According to r2SCAN+D3(BJ), substitutional P on the O site (site 1 of 2) in HfY₂MgO₆ (R3) (on 1 of 24 sublattice sites) has a total spin magnetic moment of the cell of 1 Bohr magnetons and a maximum site-projected spin moment of 0.409 Bohr magnetons. According to r²SCAN, IrW (Cmmm) has an electronic density of states near the Fermi level (within about 0.4 eV) of 0.679 states/eV per atom.